Computed values

crystal & symmetry & functional & interband ε$_2$ averaged over 800–2500 nm \\
\hline
Pd2Pt9Sb & P4/mmm & DFT (r2SCAN) & 75 \\
Cr$_2$Se$_2$Te & Immm & DFT (r2SCAN) & 14 \\
Ca2Au3AlGe4 & P-4m2 & DFT (r2SCAN) & 20 \\
Al$_2$Cu$_3$PdZr$_2$ & P3m1 & DFT (r2SCAN) & 28 \\
Ba$_2$BiSn$_2$ & Cmmm & r2SCAN+rVV10 & 17 \\
AgS$_3$Sb$_2$Te & R$\bar{3}$m & r2SCAN+rVV10 & 5.0 \\
Ga$_9$La$_2$Ru$_5$ & I4/mmm & DFT (r2SCAN) & 22 \\
Al$_2$CoCrIr$_2$Zr$_2$ & P$\bar{4}$m2 & DFT (r2SCAN) & 16 \\
Au$_{11}$MgSr & C2/m & DFT (r2SCAN) & 45 \\
BRu$_2$Zn & Cmcm & DFT (r2SCAN) & 28 \\
B$_2$InRu$_5$Zr$_2$ & P4/mbm & DFT (r2SCAN) & 27 \\
ordered Ta$_2$Ge$_{0.5}$Si$_{0.5}$ & P4/mcc & DFT (r2SCAN) & 33 \\
CCaCo$_2$P & Cmcm & DFT (r2SCAN) & 20 \\
Sr2PtAu3 & Pmm2 & DFT (r2SCAN) & 8.6 \\
RhSiTi & P2$_1$/m & DFT (r2SCAN) & 32 \\
MoPd5Cu4 & P4/mmm & DFT (r2SCAN) & 50 \\
Al$_2$SiSnSr & P3m1 & DFT (r2SCAN) & 4.1 \\
BaMgIn2Sn & Imm2 & DFT (r2SCAN) & 27 \\
HfMgPt & Pnma & DFT (r2SCAN) & 32 \\
Au$_6$Mg$_2$Rh & C2/m & DFT (r2SCAN) & 33 \\
CaPd5Au6 & Cmmm & DFT (r2SCAN) & 28 \\
In$_2$Pt$_9$Ti & P4/mmm & DFT (r2SCAN) & 37 \\
Pd$_8$Se$_2$Te & C2/m & DFT (r2SCAN) & 38 \\
Hf$_2$IrSi$_2$ & Immm & DFT (r2SCAN) & 33 \\